DFT results

Formula & Space group & Case & Functional & Remark & Result \\
\hline
amorphous In-Ga-Zn oxide (In:Ga:Zn = 2:1:2) & - & Zn atom (bonded to 4 O; 3.68 Å from the defect) at an O vacancy holding one H (charge +1; as H on metal; the missing O was bonded to 3 In and 1 Zn; nearest metals In at 1.8 Å, Zn at 2.0 Å, In at 2.2 Å, Ga at 3.5 Å and Zn at 3.7 Å) & LAK on r2SCAN geometries & such values missed their lab check; a learned potential made the glass; includes a lasting rearrangement of the glass & quadrupole coupling C_Q of ⁶⁷Zn -15.7 MHz \\
diniobium nitride (Nb$_{2}$N) & P-31m & V in solid solution, Δμ$_{i}$ ≤ 0 and vacancy E$_{f}$ ≥ 0 as the only bounds on the rich limits, no limits from other compounds & PBEsol on r2SCAN geometries & not checked against measurements & equilibrium activation energy of diffusion as an interstitial, from its most stable site (Nb-rich) 5.84 eV; equilibrium activation energy of diffusion as an interstitial, from its most stable site (N-rich) 7.45 eV \\
amorphous GaZnO_x (Ga/Zn = 1/2) & - & pristine & DFT (r2SCAN) & such values missed their lab check; a learned potential made the glass & mean size of the quadrupole coupling C_Q of ⁶⁷Zn (highest of 7 quenched samples) 25.9 MHz; scatter (1σ) of the mean size of the quadrupole coupling C_Q of ⁶⁷Zn (over 7 quenched samples) 2.0 MHz; mean size of the quadrupole coupling C_Q of ⁷¹Ga (mean over 7 quenched samples) 15.2 MHz; mean size of the quadrupole coupling C_Q of ⁷¹Ga (lowest of 7 quenched samples) 14.0 MHz; mean size of the quadrupole coupling C_Q of ⁷¹Ga (highest of 7 quenched samples) 16.8 MHz; scatter (1σ) of the mean size of the quadrupole coupling C_Q of ⁷¹Ga (over 7 quenched samples) 1.0 MHz \\
otherwise clean GaN(10-10), strained by −1.5% in its plane & - & reaction NH3(g) + CH3* → NH2* + CH4(g) (exchange with a surface group; the molecule's H atom bonds to the surface group's C atom, and the rest of the molecule stays on the surface) at a surface Ga atom, a neighbouring N bears H, 1.28 nm² cell & HSE06-D3(BJ)//r2SCAN+rVV10 & not checked against measurements; a higher saddle may lie on the way; the barrier may be largely the molecule's release from another site; the saddle covers only a later part of the step; the saddle covers only part of the step & reverse barrier (from the adsorbed products) 0.57 eV \\
conversion of HF and GeF(OH)(GeH$_{3}$)$_{2}$ to GeH$_{4}$ and GeF$_{2}$(OH)(GeH$_{3}$) in an aqueous medium & - & 1 molar in pure water, molecules treated as undissociated, explicit solvent omitted & LC-ωPBE-D3(BJ)/SMD//B3LYP-D4 & checked against only a few measurements; the continuum hydrates HF too weakly & Gibbs energy of reaction at 25 °C -47.8 kJ/mol \\
a 3-atom Fe cluster on bare wurtzite ZnO(10-10) & - & - & r2SCAN+rVV10 & this method missed its lab check; reactions weren't searched for, so a lower one may exist & energy of a form that breaks surface bonds, relative to the lowest intact form -0.52 eV \\
CH$_{2}$C(CH$_{2}$)NCCH$_{2}$(ads) on CoSi$_{2}$(110) with Co/Si termination & - & - & r2SCAN+rVV10//rev-vdW-DF2 & the same calculation in rev-vdW-DF2 missed its lab check & formation energy (against CH4(g), NH3(g) and H2(g)) 5.40 eV \\
amorphous InGaZnO_x (In/Ga/Zn molar ratio 2/1/3) & - & O atom (neighbours Zn at 1.86 Å (which has 3 O), In at 2.15 Å (6 O), In at 2.17 Å (6 O), In at 2.31 Å (5 O); 2.54 Å from the defect) at an O vacancy (charge 0; the missing O was bonded to 2 In, 1 Ga and 1 Zn; nearest metals Ga at 1.7 Å, In at 2.1 Å, In at 2.4 Å, Zn at 2.7 Å and Zn at 2.9 Å), 1 eV broadening, energies calibrated against the measured ZnO peak & r2SCAN with half a core hole & not checked against measurements; a learned potential made the glass; it may ionize in a larger cell & peak cross-section of the O K-edge absorption (1st of 3 peaks) 1.34 Mb; peak cross-section of the O K-edge absorption (2nd of 3 peaks) 0.74 Mb; peak cross-section of the O K-edge absorption (3rd of 3 peaks) 0.73 Mb \\